r²SCAN run on Mg2B (R3m, #160), (0001)-oriented surface, top layer Mg, then Mg, Mg and 2 B and, on the other side, top layer Mg, then 2 B finished: averaged surface energy E_surf = 0.75 J m-2, mean surface stress (fxx + fyy)/2 (tension positive) = 1.1 N/m
r²SCAN run on FeSi64 (P-43m, #215), (100)-oriented surface, top layer Si (out of 8 Si), then 8 Si, 8 Si, 8 Si, 8 Si, 8 Si and 8 Si and, on the other side, top layer 7 Si (out of 8 Si), then FeSi8 finished: averaged surface energy E_surf = 1.47 J m-2, mean surface stress (fxx + fyy)/2 (tension positive) = 1.3 N/m
r²SCAN run on MnSnSb (Fmmm, #69), (001)-oriented surface, top layer 2 Sn, then Sb and, on the other side, top layer Sb, then 2 Mn finished: averaged surface energy E_surf = 0.49 J m-2, mean surface stress (fxx + fyy)/2 (tension positive) = 1.4 N/m
r²SCAN+rVV10 run on Sb16Te3 (R-3m, #166), (10-14)-oriented surface, top layer Sb, then Sb, Sb, Sb and Te finished: averaged surface energy E_surf = 0.48 J m-2, mean surface stress (fxx + fyy)/2 (tension positive) = 1.0 N/m
r²SCAN run on Sc4HfAg3 (P4/mmm, #123), (100)-oriented surface, top layer HfAg2 (out of HfAg3), then 4 Sc and, on the other side, top layer Ag (out of HfAg3), then 4 Sc finished: averaged surface energy E_surf = 1.45 J m-2, mean surface stress (fxx + fyy)/2 (tension positive) = 1.5 N/m
r²SCAN run on HfCoGa (P-62m, #189), (11-21)-oriented surface, top layer 2 Co, then 2 Hf and, on the other side, top layer Co, then Ga finished: averaged surface energy E_surf = 2.01 J m-2, mean surface stress (fxx + fyy)/2 (tension positive) = 1.7 N/m
r²SCAN run on Y4CS2 (Cmmm, #65), (010)-oriented surface, top layer Y2C, then Y and, on the other side, top layer Y, then 2 S finished: averaged surface energy E_surf = 0.87 J m-2, mean surface stress (fxx + fyy)/2 (tension positive) = 1.2 N/m
r²SCAN run on Mn13Si3 (P4mm, #99), (100)-oriented surface, top layer half a layer of Mn2Si2, then 4 Mn finished: averaged surface energy E_surf = 1.89 J m-2, mean surface stress (fxx + fyy)/2 (tension positive) = 0.5 N/m
r²SCAN run on Y5Pt2Sb (I4/mcm, #140), (110)-oriented surface, top layer Y4Pt2, then Pt and, on the other side, top layer Pt, then 2 Y finished: averaged surface energy E_surf = 1.24 J m-2, mean surface stress (fxx + fyy)/2 (tension positive) = 0.5 N/m
r²SCAN run on TiV3O9 (C2/c), (110) surface, ending in O over O, O and V and, on the other side, ending in V over O finished: averaged surface energy E_surf = 0.61 J m-2, mean surface stress (fxx + fyy)/2 (tension positive) = 0.2 N/m
r²SCAN run on Ho2NiSn6 (Cmmm, #65), (110)-oriented surface, top layer Sn, then Ni and, on the other side, top layer Sn, then Ho finished: averaged surface energy E_surf = 0.88 J m-2, mean surface stress (fxx + fyy)/2 (tension positive) = 1.3 N/m
r²SCAN run on SrY2RhO6 (P2_1/c, #14), (001)-oriented surface, top layer YO, then YO and, on the other side, top layer O, then O and SrRh finished: averaged surface energy E_surf = 1.17 J m-2, mean surface stress (fxx + fyy)/2 (tension positive) = 0.0 N/m
r²SCAN run on CaLaPdAu (Amm2, #38), (100)-oriented surface, top layer CaPd, then LaAu and, on the other side, top layer LaAu, then CaPd finished: averaged surface energy E_surf = 0.92 J m-2, mean surface stress (fxx + fyy)/2 (tension positive) = 0.8 N/m
r²SCAN+rVV10 run on YAlSe3 (Pm, #6), (10-2)-oriented surface, top layer Se, then Y and Se and, on the other side, top layer Se, then Al and Se finished: averaged surface energy E_surf = 0.53 J m-2, mean surface stress (fxx + fyy)/2 (tension positive) = -0.1 N/m
r²SCAN run on LuAG (Lu3Al5O12), (100)-oriented surface, top layer half a layer of LuAl, then 2 O finished: averaged surface energy E_surf = 1.96 J m-2, ESS − EV (filled surface states) = 1.54 eV, bulk CBM minus lowest unoccupied surface-state energy = 1.41 eV, mean surface stress (fxx + fyy)/2 (tension positive) = 1.6 N/m
r²SCAN run on CePt4In (F-43m, #216), (111)-oriented surface, top layer half a layer of In, then Pt and, on the other side, top layer half a layer of In, then 3 Pt finished: averaged surface energy E_surf = 1.44 J m-2, mean surface stress (fxx + fyy)/2 (tension positive) = 1.8 N/m